DFT results

When a Cl atom (in Cl3MoO; bonded to Mo, and to Ti of the surface) of reacted MoOCl4 (split into Cl3MoO (on O and Ti) and Cl (on Ti)) on clean anatase TiO2(101) (surface coverage 0.86 nm⁻²) is calculated with r2SCAN on r2SCAN+rVV10 geometries (remark: other products may be lower), the ground-state QTAIM charge of Cl is -0.57 e, the net Bader charge of the core-ionized chlorine atom, core-hole charge included is 0.05 e and the number of electrons gained by the adsorbate on core-hole formation from Bader analysis, which overestimates the charge transfer is 0.21.

We ran r2SCAN on r2SCAN+rVV10 geometries on a Cl atom (bonded to Mo, and to 2 Ru of the surface; one of 2 alike) of intact adsorbed MoOCl4 on bare RuAl(110) (coverage 1.00 per nm²) (remark: at best metastable, as a reacted form is lower) and found that its ground-state QTAIM charge of Cl is -0.50 e, its net Bader charge of the core-ionized chlorine atom, core-hole charge included is -0.04 e, its number of electrons gained by the adsorbate on core-hole formation from Bader analysis, which overestimates the charge transfer is 0.69 and its max–min spread in initial-state Cl 2p3/2 chemical shifts among like atoms is 0.19 eV.

When a Cl atom (in C2H6ClSi; bonded to Si; accepting 2 H bonds from O) of the adsorbed product of the step O-H* + SiMe3Cl → O-SiMe2Cl* + CH4 on α-cristobalite SiO2(101) with 4.9 single silanols per nm² (coverage 0.61 per nm²) is calculated with r2SCAN on r2SCAN+rVV10 geometries (remark: the product may have lower forms), the ground-state QTAIM charge of Cl is -0.76 e, the net Bader charge of the core-ionized chlorine atom, core-hole charge included is 0.02 e and the number of electrons gained by the adsorbate on core-hole formation from Bader analysis, which overestimates the charge transfer is 0.10.

We ran r2SCAN on r2SCAN+rVV10 geometries on a Cl atom (bonded to B; one of 3 alike) of intact adsorbed BCl3 on Si(100)-(2×1), with one NH2 and one H on each dimer, and every NH2 on the same side of the row (coverage 0.85 per nm²) and found that its ground-state QTAIM charge of Cl is -0.73 e, its net Bader charge of the core-ionized chlorine atom, core-hole charge included is 0.00 e, its number of electrons gained by the adsorbate on core-hole formation from Bader analysis, which overestimates the charge transfer is 0.15 and its max–min spread in initial-state Cl 2p3/2 chemical shifts among like atoms is 0.23 eV.

We ran r2SCAN on r2SCAN+rVV10 geometries on a Cl atom (bonded to Ta, and to Mo of the surface; one of 2 alike) of intact adsorbed TaCl5 on adsorbate-free Mo (110) facet (surface coverage 0.89 nm⁻²) (remark: at best metastable, as a reacted form is lower) and found that its ground-state QTAIM charge of Cl is -0.61 e, its net Bader charge of the core-ionized chlorine atom, core-hole charge included is -0.06 e and its number of electrons gained by the adsorbate on core-hole formation from Bader analysis, which overestimates the charge transfer is 0.68.

We ran r2SCAN on r2SCAN+rVV10 geometries on a Cl atom (bonded to 2 Ru of the surface) of reacted MoO2Cl2 (split into ClMoO2 (on O and Ru) and Cl (on Ru)) on 0.25 ML O(hcp)/Ru(0001)-(2×2) (surface coverage 0.99 nm⁻²) (remark: other products may be lower) and found that its ground-state QTAIM charge of Cl is -0.44 e, its net Bader charge of the core-ionized chlorine atom, core-hole charge included is 0.01 e and its number of electrons gained by the adsorbate on core-hole formation from Bader analysis, which overestimates the charge transfer is 0.64.

When a Cl atom (in Cl2HSi; bonded to Si, and to Zn of the surface) of reacted SiHCl3 (split into Cl2HSi (on O and Zn) and Cl (on Ga)) on bare, unpassivated amorphous InGaZnO4 (surface coverage 0.86 nm⁻²) is calculated with r2SCAN on r2SCAN+rVV10 geometries (remark: one small patch, and a learned potential made the glass; other products may be lower), the ground-state QTAIM charge of Cl is -0.72 e, the net Bader charge of the core-ionized chlorine atom, core-hole charge included is 0.00 e and the number of electrons gained by the adsorbate on core-hole formation from Bader analysis, which overestimates the charge transfer is 0.19.

When a Cl atom (bonded to 3 Rh of the surface) of the adsorbed product of the step TiCl4 → TiCl3* + Cl* on adsorbate-free Rh (111) facet (surface coverage 1.01 nm⁻²) is calculated with r2SCAN on r2SCAN+rVV10 geometries (remark: the product may have lower forms), the ground-state QTAIM charge of Cl is -0.40 e, the net Bader charge of the core-ionized chlorine atom, core-hole charge included is 0.00 e and the number of electrons gained by the adsorbate on core-hole formation from Bader analysis, which overestimates the charge transfer is 0.66.

When a Cl atom (bonded to 3 Hf of the surface) of the adsorbed product of the step HfCl3* → HfCl2* + Cl* (earlier: HfCl4 dissociates at its bond to Cl) on bare monoclinic HfO2(-111) (coverage 0.76 per nm²) is calculated with r2SCAN on r2SCAN+rVV10 geometries (remark: the product may have lower forms), the ground-state QTAIM charge of Cl is -0.68 e, the net Bader charge of the core-ionized chlorine atom, core-hole charge included is 0.03 e and the number of electrons gained by the adsorbate on core-hole formation from Bader analysis, which overestimates the charge transfer is 0.23.

We ran r2SCAN on r2SCAN+rVV10 geometries on a Cl atom (bonded to 2 Ir of the surface) of reacted Cl2 (split into 2 × Cl (on Ir)) on (2×2) phase of fcc-site O on Ir(111) at 1/4 ML coverage (surface coverage 0.98 nm⁻²) (remark: other products may be lower) and found that its ground-state QTAIM charge of Cl is -0.34 e, its net Bader charge of the core-ionized chlorine atom, core-hole charge included is 0.04 e and its number of electrons gained by the adsorbate on core-hole formation from Bader analysis, which overestimates the charge transfer is 0.65.

We ran r2SCAN on r2SCAN+rVV10 geometries on a Cl atom (bonded to Si of the surface) of the adsorbed product of the step HfCl4 → HfCl3* + Cl* on bare β-Si3N4(0001) (coverage 0.67 per nm²) (remark: the surface is metastable, as it has a lower form; the product may have lower forms) and found that its ground-state QTAIM charge of Cl is -0.77 e, its net Bader charge of the core-ionized chlorine atom, core-hole charge included is 0.01 e and its number of electrons gained by the adsorbate on core-hole formation from Bader analysis, which overestimates the charge transfer is 0.18.

We ran r2SCAN on r2SCAN+rVV10 geometries on a Cl atom (in Cl3Hf; bonded to Hf) of the adsorbed product of the step HfCl4 → HfCl3* + Cl* on clean (0001) face of Al2O3 in the alpha phase (surface coverage 0.73 nm⁻²) (remark: the product may have lower forms) and found that its ground-state QTAIM charge of Cl is -0.58 e, its net Bader charge of the core-ionized chlorine atom, core-hole charge included is 0.12 e and its number of electrons gained by the adsorbate on core-hole formation from Bader analysis, which overestimates the charge transfer is 0.24.

We ran r2SCAN on r2SCAN+rVV10 geometries on a Cl atom (bonded to Si and Co of the surface; one of 2 alike) of reacted SiCl4 (split into Cl2Si (on Co) and 2 × Cl (on Co and Si)) on bare CoSi2(111), ending in a Si-Co-Si trilayer (coverage 0.91 per nm²) (remark: other products may be lower) and found that its ground-state QTAIM charge of Cl is -0.65 e, its net Bader charge of the core-ionized chlorine atom, core-hole charge included is -0.09 e and its number of electrons gained by the adsorbate on core-hole formation from Bader analysis, which overestimates the charge transfer is 0.54.

We ran r2SCAN on r2SCAN+rVV10 geometries on a Cl atom (bonded to 3 Cu of the surface; one of 2 alike) of reacted GaCl3 (split into ClGa (on Cu) and 2 × Cl (on Cu)) on bare Cu(111) (coverage 1.14 per nm²) (remark: other products may be lower) and found that its ground-state QTAIM charge of Cl is -0.53 e, its net Bader charge of the core-ionized chlorine atom, core-hole charge included is -0.02 e and its number of electrons gained by the adsorbate on core-hole formation from Bader analysis, which overestimates the charge transfer is 0.56.

When a Cl atom (bonded to Mo) of intact adsorbed MoOCl4 on clean NiAl(110) slab (surface coverage 1.08 nm⁻²) is calculated with r2SCAN on r2SCAN+rVV10 geometries (remark: may be in another magnetic state; at best metastable, as a reacted form is lower), the ground-state QTAIM charge of Cl is -0.47 e.

We ran r2SCAN on r2SCAN+rVV10 geometries on a Cl atom (bonded to Si, and to Ti of the surface; Cl-Si 2.39 Å, Cl-surface Ti 2.50 Å; one of 2 alike) of intact adsorbed Si(nPr)Cl3 on bare TiN(100) (coverage 0.86 per nm²) (remark: at best metastable, as a reacted form is lower; a bond of the surface opens) and found that its ground-state QTAIM charge of Cl is -0.74 e, its net Bader charge of the core-ionized chlorine atom, core-hole charge included is -0.05 e and its number of electrons gained by the adsorbate on core-hole formation from Bader analysis, which overestimates the charge transfer is 0.39.